Calculated properties

[PET-OMAD-S (machine-learned potential)] SnPb4SSe4 [R3m], chlorine at the sulfur position, 1 in 4: substitution energy = -0.41 eV
[DFT (PBEsol)] ZnSc2Mg [P4mm], gallium at the zinc position, 1 in 8: substitution energy = -0.49 eV
[MS1] CuPS [Pnma], Te substituting for P, 1 in 8 (remark: doubtful: it includes the strain energy of another functional's geometry): substitution energy = 1.50 eV
[r2SCAN meta-GGA] Mo3WTaN5 [P3m1], niobium at the tungsten position, 1 in 4 (remark: doubtful: the cell isn't fully relaxed): substitution energy = -2.34 eV
[optB88-vdW] RuLaBa2O6 [R-3], fluorine at the oxygen position, 1 in 18 (remark: not the ground state; doubtful: it includes the strain energy of another functional's geometry): substitution energy = -1.39 eV
[DFT-LDA] stannite-type SnZnAg2S4, oxygen at the sulfur position, 1 in 16: substitution energy = -0.71 eV
[rVV10] alpha-As2Te3, vanadium at the arsenic position (6-fold site), 1 in 12: substitution energy = -0.41 eV
[PET-OMat-S (machine-learned potential)] orthorhombic RuB2, tungsten at the ruthenium position, 1 in 8: substitution energy = 0.08 eV
[DFT (PBEsol)] In3PAsSb [Pm], S substituting for As (site 1 of 2), 1 in 4 (remark: doubtful): substitution energy = -0.20 eV
[HSE06 hybrid DFT] Al3CoTa2 [R-3m], titanium at the tantalum position, 1 in 8: substitution energy = 0.12 eV
[HSE06 hybrid DFT] Al4Ni3Pt [I4/mmm], cadmium at the aluminum position, 1 in 16: substitution energy = 1.70 eV
[MACE-MPA-0 (machine-learned potential)] LaMgNO [Pmc21], aluminum at the magnesium position, 1 in 8: substitution energy = -0.88 eV
[OFR2] rock salt CrN [Fm-3m], fluorine at the nitrogen position, 1 in 16 (remark: not the ground state; doubtful: it includes the strain energy of another functional's geometry): substitution energy = -1.36 eV
[DFT-LDA] SnGe5Se5Te [P3m1], bismuth at the tin position, 1 in 4 (remark: doubtful: it includes the strain energy of another functional's geometry): substitution energy = 0.73 eV
[r2SCAN+SOC] AuCu4Sn [F-43m], Si substituting for Sn, 1 in 4: substitution energy = 0.48 eV
[r2SCAN meta-GGA] D019 Ir3W, nickel at the tungsten position, 1 in 6: substitution energy = 1.49 eV
[DFT (PBEsol)] Pd3In [Pm-3m], Bi substituting for Pd, 1 in 24: substitution energy = -0.22 eV
[MS1] ilmenite SnCdO3, silicon at the tin position, 1 in 8 (remark: doubtful: it includes the strain energy of another functional's geometry): substitution energy = -2.19 eV
[HSE06 hybrid DFT] SiO2 [P6322], selenium at the silicon position, 1 in 12 (remark: doubtful: it includes the strain energy of another functional's geometry): substitution energy = 9.43 eV
[r2SCAN meta-GGA] Hg2Cd4SeTe5 [P3m1], phosphorus at the tellurium position (site 5 of 5), 1 in 15: substitution energy = 1.21 eV
[optB88-vdW] ZnCa2SrN [Pmmm], sodium at the strontium position, 1 in 6 (remark: doubtful: it includes the strain energy of another functional's geometry): substitution energy = 1.00 eV
[mBEEF] Sn2S3Te [P3m1], selenium at the sulfur position (site 3 of 6), 1 in 18 (remark: doubtful: it includes the strain energy of another functional's geometry): substitution energy = 0.11 eV
[r2SCAN+rVV10] ZnBa2O3 [C2/c], cobalt at the zinc position, 1 in 4: substitution energy = 1.04 eV
[vdW-DF2] CuTl2AsO4 [P21], phosphorus at the arsenic position, 1 in 4 (remark: doubtful: it includes the strain energy of another functional's geometry): substitution energy = -3.90 eV